{"compound": "SrAl intermetallic", "space_group": "P6₃/mmc", "method": "r²SCAN+rVV10", "Fermi-level density of states [per eV per atom]": 0.40}
{"compound": "lanthanum cobalt phosphide (LaCoP)", "space_group": "I4₁md", "method": "r²SCAN", "average Bader volume of La [Å^3]": 21.0, "average Bader volume of Co [Å^3]": 15.9, "average Bader volume of P [Å^3]": 21.9}
{"compound": "samarium iridium silicide (SmIrSi₃)", "space_group": "I4mm", "method": "r²SCAN", "G [GPa]": 68.8, "Young's modulus E [GPa]": 177, "Poisson's ratio (μ)": 0.28, "ρ [g/cm³]": 8.15, "inverse volume compressibility [GPa]": 137, "universal anisotropy index A^U": 0.04}
{"compound": "cesium sodium protactinium bromide (CsNaPaBr₆)", "space_group": "P3̄1c", "method": "r²SCAN+rVV10", "calculated energy band gap [eV]": 1.27}
{"compound": "lithium thioantimonate", "space_group": "Pmn2₁", "method": "r²SCAN", "average Bader volume of Li [Å^3]": 3.7, "average Bader volume of Sb [Å^3]": 18.9, "average Bader volume of S [Å^3]": 36.4}
{"compound": "strontium cadmium cobalt fluoride (SrCd₂CoF₈)", "space_group": "P2/m", "method": "r²SCAN+U", "magnetic moment [Bohr magnetons per atom]": 0.00}
{"compound": "SrLa₂MgRu intermetallic", "space_group": "P4/mmm", "method": "r²SCAN", "Fermi-level density of states [per eV per atom]": 0.64}
{"compound": "Zr₂Pd₉Cu intermetallic", "space_group": "P4/mmm", "method": "r²SCAN", "Fermi-level density of states [per eV per atom]": 0.48}
{"compound": "zirconium titanium hydride (ZrTi₂H₄)", "space_group": "Fd3̄m", "method": "r²SCAN", "orbital-resolved DOS at EF for Zr 4d (eV⁻¹ per Zr atom)": 0.061, "orbital-resolved DOS at EF for Ti 3d (eV⁻¹ per Ti atom)": 0.13, "orbital-resolved DOS at EF for H 1s (eV⁻¹ per H atom)": 0.002}
{"compound": "Sc₂Li₃Na₃F₁₂ garnet", "method": "r²SCAN", "me* (DOS) [m_0]": 13, "CB effective density of states at 300 K [per cm³]": 1.2e+21, "energy separation to the next conduction band [eV]": 0.00, "hole mass [m_0]": 11, "hole DOS mass mdh [m_0]": 10, "VB effective density of states at 300 K [per cm³]": 8.4e+20}
{"compound": "NiP₄O₁₂", "space_group": "C2/c", "method": "r²SCAN+U", "VB effective density of states at 300 K [per cm³]": 2.6e+20, "spacing between the uppermost valence band and the next one of like spin [eV]": 0.02, "absolute energy difference between the majority- and minority-spin VBMs [eV]": 0.37}
{"compound": "Cu3MnSe2S2", "space_group": "Cmm2", "method": "r²SCAN", "number of electrons in occupied 3d states per Cu atom": 9.6, "occupied Cu 3d band center relative to the valence band maximum [eV]": -2.71, "number of electrons in occupied 3d states per Mn atom": 5.6, "occupied Mn 3d band center relative to the valence band maximum [eV]": -3.17, "number of electrons in occupied 4p states per Se atom": 4.6, "occupied Se 4p band center relative to the valence band maximum [eV]": -3.52}